Relaxed structures from a DFT study of randomly placed I atoms on W sites in W (Im-3m); 3.0 per 100 lattice sites

They can include metastable forms, forms that only their symmetry keeps from distorting, and reference structures, such as a clean host or a free molecule. Many lattices were held, and may come from another functional. Learned potentials proposed many of the starting structures, and made any amorphous part.

A periodic cell (6 I and 194 W atoms), relaxed in PBEsol with the lattice free:
200
Lattice="-3.1474 -6.3046 -12.6153 3.1522 -12.6141 6.3088 -14.2048 -1.5768 4.7414" pbc="T T T"
W -4.719 -7.884 -11.034
W -6.278 -9.46 -9.464
W -6.29 -6.299 -9.452
W -3.146 -6.302 -9.463
W -3.153 -9.455 -9.446
W -1.583 -14.189 -7.88
W -7.867 -11.029 -7.935
W -4.724 -11.038 -7.884
W -1.57 -11.036 -7.882
W -7.864 -7.873 -7.871
W -4.725 -7.881 -7.882
W -1.582 -7.877 -7.871
W -4.724 -4.729 -7.882
W -14.237 -7.856 -7.837
W -11.013 -7.882 -7.801
W -0.019 -18.899 -6.297
W -6.292 -15.767 -6.3
W -3.151 -15.766 -6.302
W -12.636 -12.62 -6.287
W -9.481 -12.634 -6.324
W -6.275 -12.643 -6.32
W -3.134 -12.618 -6.304
W -15.783 -9.458 -6.283
W -3.14 -9.46 -6.308
W -9.479 -9.437 -6.306
W -6.278 -9.432 -6.329
W -12.629 -6.355 -6.282
W -9.466 -6.299 -6.3
W -6.302 -6.297 -6.304
W -3.154 -6.307 -6.305
W -12.634 -9.454 -6.241
W -7.886 -17.286 -4.727
W -4.718 -17.336 -4.723
W -1.574 -17.345 -4.727
W -14.198 -14.195 -4.705
W -11.053 -14.183 -4.737
W -7.875 -14.238 -4.728
W -4.722 -14.191 -4.734
W -1.577 -14.191 -4.724
W -14.207 -11.035 -4.701
W -11.095 -11.043 -4.704
I -7.881 -11.038 -4.726
W -4.666 -11.032 -4.733
W -1.574 -11.032 -4.732
W -14.211 -7.889 -4.703
W -11.034 -7.887 -4.699
W -4.72 -7.876 -4.736
W -1.57 -7.879 -4.722
W -7.878 -7.825 -4.722
W -7.866 -4.731 -4.728
W -4.724 -4.73 -4.728
W -1.578 -4.73 -4.738
W -9.479 -15.758 -3.193
W -3.151 -15.762 -3.152
W -3.138 -12.618 -3.157
W -3.134 -9.453 -3.157
W -0.003 -9.473 -3.159
W -9.471 -6.294 -3.155
W -3.166 -6.314 -3.158
W -6.298 -3.169 -3.163
W -3.164 -3.151 -3.159
W -6.277 -18.878 -3.122
W -9.493 -18.842 -3.131
W -12.631 -15.759 -3.148
W -6.294 -15.76 -3.143
W -0.01 -15.768 -3.148
W -12.634 -12.618 -3.129
W -9.494 -12.631 -3.124
W -6.286 -12.642 -3.131
W -0.012 -12.607 -3.15
W -12.638 -9.464 -3.137
W -9.487 -9.434 -3.118
W -6.28 -9.434 -3.141
W -15.784 -6.302 -3.15
W -12.63 -6.31 -3.141
W -6.306 -6.297 -3.141
W -11.073 -17.351 -1.591
W -14.212 -17.343 -1.571
W -7.855 -17.349 -1.581
W -4.715 -17.344 -1.579
W -14.209 -14.186 -1.566
W -11.066 -14.163 -1.597
W -7.857 -14.165 -1.586
W -4.714 -14.191 -1.585
W -1.579 -14.19 -1.573
W -14.204 -11.038 -1.562
W -11.057 -11.021 -1.566
W -4.723 -11.038 -1.627
W -1.567 -11.04 -1.578
W -14.205 -7.887 -1.582
W -11.039 -7.881 -1.579
W -7.884 -7.885 -1.566
W -4.729 -7.885 -1.586
W -1.581 -7.89 -1.574
W -14.208 -4.73 -1.569
W -11.038 -4.728 -1.575
W -7.886 -4.742 -1.588
W -4.73 -4.727 -1.577
W -1.636 -4.735 -1.578
W -1.585 -1.573 -1.577
W -7.884 -11.028 -1.523
W -9.492 -3.176 -0.068
W -12.63 -18.922 0.018
W -12.687 -15.77 0.021
I -9.472 -15.76 0.01
W -6.257 -15.778 -0.002
W -3.139 -15.778 0.002
W 0.006 -15.769 0.004
W -12.63 -12.61 0.013
W -9.485 -12.564 0.015
W -6.327 -12.637 -0.005
W -3.126 -12.635 -0.024
W 0.01 -12.617 -0.006
W -12.63 -9.458 0.008
W -9.488 -9.454 0.013
W 0.005 -9.465 0.001
W -6.335 -9.428 -0.009
W -3.129 -9.431 -0.029
W -12.627 -6.304 -0.042
W -9.469 -6.324 -0.01
W -6.312 -6.304 -0.004
W -3.162 -6.299 0.003
W -0.027 -6.335 0.032
W -6.275 -3.18 -0.042
W -3.148 -3.153 0.002
W -0.03 -3.132 0.027
W -11.064 -4.748 1.536
I -7.805 -1.496 1.504
W -11.073 -17.371 1.61
W -7.868 -17.363 1.612
W -11.08 -14.165 1.611
W -7.87 -14.169 1.606
W -4.718 -14.239 1.577
W -1.568 -14.192 1.572
W 1.571 -14.193 1.583
W -11.054 -11.036 1.588
W -7.948 -11.028 1.595
I -4.725 -11.038 1.578
W -1.52 -11.032 1.579
W 1.575 -11.041 1.576
W -14.23 -7.909 1.558
W -11.03 -7.915 1.555
W -7.873 -7.9 1.58
W -1.572 -7.879 1.578
W -4.723 -7.833 1.574
W -7.861 -4.797 1.558
W -14.242 -4.71 1.557
W -4.715 -4.741 1.574
W -1.573 -4.73 1.578
W -4.663 -1.582 1.576
W -3.142 -6.3 3.149
W -12.636 -15.768 3.176
W -9.477 -15.765 3.213
W -6.32 -15.78 3.151
W -12.627 -12.617 3.162
W -9.485 -12.619 3.175
W -6.348 -12.634 3.163
W -3.127 -12.637 3.173
W 0.006 -12.62 3.16
W -12.638 -9.524 3.166
W -9.49 -9.46 3.165
W 0.015 -9.458 3.157
W -6.335 -9.447 3.187
W -3.13 -9.436 3.186
W -9.4 -6.372 3.153
I -12.64 -6.319 3.168
W -6.305 -6.316 3.153
W -0.006 -6.312 3.17
I -9.559 -3.239 3.243
W -6.228 -3.169 3.164
W -12.701 -3.077 3.163
W -7.899 -14.18 4.73
W -4.737 -14.195 4.672
W -1.575 -14.186 4.72
W -11.05 -11.047 4.742
W -7.896 -11.034 4.739
W -1.566 -11.026 4.729
W 1.572 -11.031 4.732
W -7.87 -7.904 4.746
W -4.73 -7.874 4.732
W -1.582 -7.885 4.728
W -11.055 -14.188 4.751
W -4.731 -11.027 4.786
W -11.025 -7.913 4.771
W -7.856 -4.768 4.775
W -11.064 -4.742 4.795
W -9.497 -15.77 6.308
W -9.487 -12.605 6.322
W -6.347 -12.582 6.288
W -3.119 -12.584 6.297
W 0.008 -12.606 6.304
W -12.626 -9.461 6.323
W -9.479 -9.465 6.315
W -6.331 -9.452 6.316
W -12.641 -6.314 6.387
W -11.078 -14.172 7.884
W -7.975 -14.156 7.869
W -11.053 -11.032 7.894
W -7.911 -11.023 7.883
W -9.494 -12.597 9.482

A periodic cell (6 I and 194 W atoms), relaxed in PBEsol with the lattice free:
200
Lattice="0.0027 -6.3068 -12.612 -12.6208 -6.304 3.1543 -6.3132 12.6153 -6.3056" pbc="T T T"
W -7.912 4.709 -17.368
W -15.778 0.018 -15.765
W -12.625 0.026 -15.756
W -9.479 0.012 -15.767
W -6.311 3.106 -15.773
W -12.626 3.157 -15.767
W -9.47 3.157 -15.766
I -6.311 6.312 -15.755
W -17.328 -1.595 -14.216
W -14.187 -1.576 -14.19
W -11.057 -1.566 -14.19
W -7.938 -1.568 -14.182
I -4.735 -1.575 -14.197
W -17.333 1.606 -14.213
W -14.192 1.593 -14.193
W -11.045 1.582 -14.192
W -7.896 1.574 -14.186
W -4.722 1.627 -14.185
W -11.06 4.731 -14.185
W -7.917 4.713 -14.171
W -9.475 -3.154 -12.658
W -15.742 -6.278 -12.615
W -12.599 -6.307 -12.602
W -6.322 -3.181 -12.586
W -3.116 -3.183 -12.591
W -15.777 -3.135 -12.604
W -12.619 -3.149 -12.598
W -15.716 0.003 -12.619
W -12.628 0.001 -12.611
W -9.484 0.015 -12.624
W -6.334 0.019 -12.596
W -3.13 0.027 -12.584
W -15.777 3.157 -12.61
W -12.621 3.159 -12.616
W -9.473 3.171 -12.636
W -6.315 3.166 -12.627
W -9.472 6.312 -12.613
W -6.311 6.314 -12.553
W -11.065 -4.757 -11.057
W -7.858 -4.753 -11.058
W -1.602 -4.703 -11.062
W -7.87 -1.551 -11.055
W -11.066 -1.546 -11.055
W -11.059 1.587 -11.057
W -7.892 1.595 -11.101
W -14.133 -7.883 -11.025
W -11.043 -7.896 -11.04
W -7.88 -7.891 -11.039
W -4.741 -7.889 -11.035
W -14.205 -4.729 -11.037
W -4.728 -4.733 -11.037
W -17.331 -1.59 -11.005
W -14.199 -1.571 -11.039
W -4.711 -1.58 -10.991
W -17.334 1.61 -11.018
W -14.195 1.586 -11.036
W -4.73 1.585 -11.038
W -14.202 4.736 -11.041
W -11.045 4.736 -11.04
W -7.888 4.737 -11.042
W -4.729 4.731 -11.021
W -7.897 7.892 -11.028
W -12.604 -9.463 -9.456
W -9.463 -9.462 -9.456
W -9.464 -6.37 -9.453
W -12.609 -6.3 -9.455
W -6.303 -6.307 -9.46
W -3.209 -6.307 -9.464
I -9.472 -3.176 -9.475
W -15.775 -3.135 -9.455
W -12.688 -3.144 -9.456
W -15.778 0.006 -9.475
W -12.624 0.008 -9.467
W -9.495 0.032 -9.488
W -6.272 -0.029 -9.471
W -15.791 3.163 -9.477
W -12.648 3.172 -9.481
W -9.499 3.174 -9.544
W -6.271 3.184 -9.5
W -12.625 6.313 -9.464
W -9.475 6.329 -9.469
W -6.326 6.315 -9.464
W -6.325 9.468 -9.465
W -6.252 -3.167 -9.449
W -3.147 -3.157 -9.446
W -3.134 0 -9.448
W -14.195 -7.872 -7.882
W -11.039 -7.879 -7.88
W -7.887 -7.891 -7.878
W -11.069 -4.75 -7.85
W -7.856 -4.755 -7.856
W -14.208 -4.737 -7.877
W -4.73 -4.736 -7.871
W -1.6 -4.705 -7.859
W -14.217 -1.575 -7.883
W -11.08 -1.566 -7.86
W -7.877 -1.629 -7.852
W -4.713 -1.585 -7.875
W -1.577 -1.57 -7.874
I -7.782 1.499 -7.948
W -17.353 1.59 -7.876
W -14.217 1.575 -7.947
W -11.132 1.578 -7.905
W -4.67 1.577 -7.876
W -17.358 4.735 -7.883
W -14.216 4.744 -7.889
W -4.719 4.739 -7.887
W -11.096 4.77 -7.912
W -7.873 4.82 -7.906
W -11.052 7.895 -7.888
W -7.886 7.907 -7.886
W -4.793 7.893 -7.886
W -12.619 -9.393 -6.306
W -12.618 -6.305 -6.309
W -9.466 -6.309 -6.3
W -6.317 -6.303 -6.307
W -15.766 -3.16 -6.314
W -12.616 -3.166 -6.301
W -6.297 -3.167 -6.296
W -3.149 -3.153 -6.304
W -9.474 -0.091 -6.283
W -15.803 -0.02 -6.333
W -12.614 -0.035 -6.327
W -6.271 -0.049 -6.273
W -3.141 -0.007 -6.297
W -3.135 3.143 -6.305
W -15.8 3.19 -6.334
W -12.673 3.172 -6.334
W -6.223 3.173 -6.296
W -15.783 6.324 -6.311
W -12.63 6.327 -6.312
W -6.318 6.326 -6.313
W -9.468 6.379 -6.311
W -9.468 9.47 -6.307
W -6.322 9.468 -6.305
W -9.466 -3.175 -6.237
I -9.544 3.268 -6.237
W -4.724 4.731 -4.781
W -11.038 -7.866 -4.724
W -14.192 -4.729 -4.724
W -11.045 -4.734 -4.712
W -7.885 -4.736 -4.714
W -4.73 -4.731 -4.73
W -14.188 -1.632 -4.733
W -11.041 -1.584 -4.715
W -7.878 -1.592 -4.705
W -4.731 -1.582 -4.724
W -1.574 -1.575 -4.73
W -11.008 1.546 -4.702
I -14.217 1.572 -4.71
W -4.714 1.573 -4.716
W -1.574 1.572 -4.722
W -17.353 4.737 -4.744
W -14.212 4.8 -4.725
W -11.08 4.766 -4.701
W -7.861 4.768 -4.689
W -14.205 7.89 -4.729
W -11.05 7.901 -4.725
W -7.892 7.889 -4.728
W -4.73 7.873 -4.735
W -7.87 1.555 -4.647
W -12.618 -9.457 -3.15
W -12.619 -6.306 -3.157
W -3.155 -3.151 -3.155
W -3.153 -0.012 -3.157
W -6.326 3.124 -3.155
W -3.125 3.127 -3.171
W -6.337 6.337 -3.175
W -9.461 -6.31 -3.149
W -12.619 -3.163 -3.139
W -9.467 -3.158 -3.145
W -6.31 -3.155 -3.148
W -15.797 -0.019 -3.139
W -12.591 -0.025 -3.126
W -9.456 -0.016 -3.127
W -6.31 -0.015 -3.144
W -9.463 3.146 -3.092
W -15.809 3.189 -3.121
W -12.607 3.182 -3.13
W -11.046 -4.729 -1.574
W -7.889 -4.724 -1.576
W -14.199 -1.578 -1.573
W -11.039 -1.577 -1.577
W -7.891 -1.582 -1.57
W -4.725 -1.585 -1.572
W -1.578 -1.578 -1.589
W -4.728 1.515 -1.568
W -11.055 1.57 -1.572
W -7.878 1.563 -1.567
W -1.575 1.576 -1.59
W -14.199 1.583 -1.515
W -12.619 -6.304 0.001
W -12.609 -3.152 -0.004
W -9.463 -3.155 0.008
W -6.308 -3.15 0
W -9.465 -0.003 0.002
W -6.315 -0.013 0.003
W -3.156 -0.011 0
W -11.039 -4.723 1.565
W -12.623 -6.302 3.096

A periodic cell (6 I and 194 W atoms), relaxed in PBEsol with the lattice free:
200
Lattice="-0.0035 12.6161 6.3083 -0.0008 6.3075 -12.6155 -15.7685 0.0039 0.0009" pbc="T T T"
W -12.626 6.318 -12.598
W -9.456 6.313 -12.599
W -3.153 6.307 -12.614
W -14.192 7.889 -11.043
W -11.042 7.886 -11.036
W -7.889 7.888 -11.041
W -4.74 7.897 -11.03
W -1.568 7.894 -11.032
W -15.764 6.317 -9.461
W -12.612 6.315 -9.455
W -9.469 6.32 -9.462
W -6.316 6.318 -9.456
W -3.159 6.367 -9.461
W -15.763 9.457 -9.452
W -12.619 9.463 -9.46
W -9.465 9.464 -9.456
W -6.311 9.464 -9.46
W -3.158 9.452 -9.452
W -12.61 12.601 -9.454
W -9.463 12.604 -9.459
W -6.325 12.611 -9.461
W -15.739 12.594 -9.433
W -3.18 12.591 -9.44
W -14.192 4.74 -7.882
W -11.064 4.76 -7.908
W -7.878 4.773 -7.903
W -4.74 4.776 -7.873
W -1.55 4.756 -7.872
W -14.189 7.89 -7.886
W -11.046 7.899 -7.891
W -7.884 7.902 -7.891
W -4.738 7.902 -7.878
W -1.572 7.894 -7.884
W -14.192 11.042 -7.891
W -11.044 11.036 -7.884
W -7.891 11.038 -7.899
W -4.727 11.036 -7.901
W -1.579 11.037 -7.882
W -14.189 14.199 -7.88
W -11.04 14.188 -7.877
W -7.896 14.199 -7.893
W -4.738 14.189 -7.901
W -1.573 14.188 -7.836
W -6.307 12.616 -6.366
W -3.162 15.765 -6.35
W -15.764 3.16 -6.306
W -12.669 3.172 -6.309
W -6.254 3.154 -6.303
W -12.624 6.314 -6.305
W -6.304 6.306 -6.308
W -3.149 6.319 -6.311
W -0.005 6.306 -6.313
W -9.461 6.374 -6.306
W -12.616 9.467 -6.308
W -9.462 9.468 -6.305
W -6.31 9.457 -6.308
W -3.156 9.467 -6.308
W -0.002 9.456 -6.312
W -15.763 12.614 -6.294
W -12.622 12.618 -6.311
W -9.467 12.613 -6.315
W -3.159 12.606 -6.299
W -15.763 15.782 -6.3
W -12.622 15.769 -6.301
W -9.465 15.768 -6.299
W -6.315 15.776 -6.32
W -0.006 18.921 -6.306
W -7.911 11.018 -4.758
W -4.71 10.999 -4.766
W -7.92 14.209 -4.768
W -4.742 14.187 -4.774
W -1.537 14.167 -4.761
W -4.762 17.387 -4.76
W -1.55 17.378 -4.758
W -14.193 4.747 -4.726
W -11.071 4.766 -4.697
W -7.876 4.762 -4.71
W -4.745 4.76 -4.74
W -1.549 4.76 -4.744
W -14.191 7.888 -4.731
W -11.045 7.904 -4.729
W -7.887 7.889 -4.727
W -4.732 7.882 -4.744
W -1.573 7.899 -4.736
W -14.193 11.039 -4.737
W -11.051 11.037 -4.74
W -1.558 11.022 -4.743
W -14.179 14.192 -4.732
W -11.058 14.194 -4.747
W -14.182 17.354 -4.731
W -11.049 17.353 -4.738
W -7.903 17.368 -4.744
W -15.76 6.311 -3.172
W -12.612 6.312 -3.155
W -9.469 6.311 -3.152
W -6.312 6.304 -3.161
W -3.157 6.354 -3.165
W -6.31 9.4 -3.153
W -15.757 9.465 -3.167
W -12.626 9.457 -3.167
W -9.463 9.457 -3.168
W -3.157 9.46 -3.17
W -3.087 12.547 -3.156
W -12.618 12.623 -3.168
W -9.519 12.614 -3.171
W -15.715 15.776 -3.158
W -12.621 15.779 -3.157
W -9.474 15.775 -3.215
W -6.373 15.841 -3.164
I -3.154 15.775 -3.183
W -15.712 3.159 -3.149
W -12.621 3.166 -3.144
W -9.462 3.17 -3.087
W -6.368 3.15 -3.148
I -3.148 3.166 -3.119
W -15.764 12.613 -3.148
I -6.326 12.629 -3.147
W -14.175 1.58 -1.576
W -11.045 1.584 -1.563
W -7.9 1.572 -1.561
W -14.182 4.741 -1.57
W -11.048 4.739 -1.562
W -7.894 4.74 -1.561
W -14.189 7.891 -1.573
W -11.037 7.885 -1.58
W -7.897 7.875 -1.575
W -4.738 7.884 -1.574
W -1.573 7.898 -1.628
W -14.196 11.041 -1.58
W -11.057 11.023 -1.634
W -7.904 11.006 -1.561
W -4.71 11.007 -1.552
W -1.564 11.025 -1.578
W -14.191 14.188 -1.577
W -11.072 14.179 -1.601
W -7.903 14.186 -1.571
W -4.722 14.193 -1.553
W -1.538 14.176 -1.563
W -4.764 1.552 -1.544
W -1.543 1.553 -1.546
W -4.762 4.761 -1.547
W -1.544 4.759 -1.548
W -6.309 0.007 0.003
W -15.759 3.144 0.006
W -12.614 3.159 0.012
W -9.467 3.155 0.01
W -6.311 3.156 0.012
W -15.74 6.286 -0.025
W -12.612 6.296 -0.007
W -9.458 6.299 0.003
W -6.319 6.303 -0.006
W -3.179 6.29 -0.021
W -12.628 9.438 -0.031
W -9.437 9.437 -0.03
W -15.757 9.489 -0.03
W -6.311 9.46 -0.004
W -3.18 9.483 -0.027
W -12.655 12.639 -0.021
W -9.444 12.574 -0.016
W -3.156 12.622 -0.003
W -0.009 12.633 -0.003
I -9.451 15.777 -0.014
W -3.162 15.767 0
W -3.159 3.147 0.053
W -6.29 12.62 0.06
W -14.192 4.728 1.576
W -11.04 4.727 1.581
W -7.889 4.725 1.576
W -4.738 4.733 1.588
W -1.571 4.678 1.589
W -11.043 7.83 1.581
W -14.137 7.886 1.585
W -7.886 7.883 1.58
W -4.789 7.883 1.576
I -1.569 7.871 1.578
W -14.242 11.048 1.58
I -11.052 11.031 1.59
W -7.842 11.026 1.596
W -4.736 11.026 1.586
W -1.576 11.09 1.572
W -14.191 14.2 1.578
W -11.059 14.239 1.597
W -7.88 14.175 1.608
W -4.74 14.175 1.58
W -1.557 14.178 1.565
W -12.633 9.439 3.189
W -9.441 9.435 3.181
W -15.756 9.485 3.181
W -6.314 9.46 3.161
W -3.179 9.485 3.175
W -12.641 12.645 3.181
W -9.447 12.639 3.19
W -6.305 12.618 3.16
W -3.162 12.573 3.162
W -0.004 12.63 3.164
W -14.198 11.041 4.734
W -7.883 11.042 4.739
W -4.738 11.026 4.73
W -1.57 11.035 4.729
W -11.044 11.046 4.786
